First-principles data

## Mg3Ir2In2 (R-3m), (01-15) surface
r2SCAN results
work function: 3.8 eV

## Sc₃SnB (Pm3̄m)
the Boltzmann equation for a metal (on r²SCAN's electron-phonon coupling, with PBEsol's spin-orbit correction) results
electron λ_mfp (300 K, r2SCAN, any SOC correction applied): 11.2 nm
phonon-limited electrical resistivity at room temperature: 59.38 uOhm cm
electrical resistivity of a square nanowire 8 nm wide at room temperature (r2SCAN, with any SOC correction): 133.2 uOhm cm
Drude relaxation time at room temperature (r2SCAN, with any spin-orbit correction): 36.6 fs
resistivity anisotropy ρ_max/ρ_min (r2SCAN, with any spin-orbit correction): 1.00
electrical resistivity due to phonon scattering at room temperature in the direction of highest conductivity (r²SCAN plus any spin-orbit coupling correction): 59.38 uOhm cm

## hexagonal gallium(II) telluride
HSE06+D3 results
net magnetization: 0.0 μ_B/atom

## Ta2NbAu2 (I4/mmm)
the bands' velocities (r²SCAN, with PBEsol's spin-orbit correction) results
ħω_p (r2SCAN, incl. any SOC correction): 4.03 eV

## La₂MgN₂ (I4/mmm)
optB86b-vdW results
formation energy: -1.2 eV atom⁻¹

## MgHfO₃ (magnesium hafnate) (R3c)
HSE06, of the electrons alone, at long wavelengths results
linear birefringence: 0.021
RI: 1.915

## Hf5Si4 (P41212), (111) surface
r2SCAN results
γ_surf: 2.2 J m⁻²

## V₃B₄ (Immm)
r2SCAN results
signed spin polarisation of the current (majority +, minority −): 0.00 %
smallest principal value of the plasma frequency tensor: 4.60 eV
maximum plasma frequency over all directions: 5.21 eV
electron mean free path–resistivity product λρ_0: 9.7 10⁻¹⁶ Ω m²
ρ_0λ along the optimal transport axis: 8.1 10⁻¹⁶ Ω m²
resistivity–mean free path product along the least favorable axis: 10.9 10⁻¹⁶ Ω m²